formula  symmetry  system  functional  remark  result
monoclinic RbAuSeS$_2$  C2/c  -  PET-MAD-S 1.6+D3(BJ) (machine-learned potential)  without LO-TO splitting  top optical phonon 354 cm-1
tetragonal AlTiTaO$_6$  P4$_2$nm  Ta$_\text{Al}^{0}$ defect, 36-atom supercell, elemental reference states  r2SCAN meta-GGA  -  defect formation energy 1.92 eV